We ran r2SCAN molecular dynamics on the recoil ejection of OSiF2(OH) from the surface of α-cristobalite SiO2(101) pre-covered with 4.9 F/nm² and then loaded with 3.7 HF/nm² (COM kick to OSiF2(OH) along the outward normal, E_recoil = 12.48 eV, 1 O-Si bond to slab, group's O at depth 2.60 Å from topmost atom, A_cell = 1.63 nm², T = 0 K, one run) and found that its force pulling the OSiF2(OH) fragment back toward the surface at 152.47 fs is 0.55 eV/Å, its force pulling the OSiF2(OH) fragment back toward the surface at 195.97 fs is 0.67 eV/Å and its force pulling the OSiF2(OH) fragment back toward the surface at 248.18 fs is 0.31 eV/Å.